Simulation summary

We ran DD-PBE0 on HSE06 geometries on a Zn–Mn defect pair (Zn_Ga–Mn_Ga) in GaN (charge 0, spin 3/2, about Cs symmetry, nucleus: Ga with 4 N at 1.93 to 1.97 Å, 3.17 Å from the atom with the most spin, mean of 2 alike) and found that its quadrupole coupling eQVzz/h of ⁶⁹Ga is 11.3 MHz and its net spin on the atom (in its Voronoi cell) is 0.012 electrons.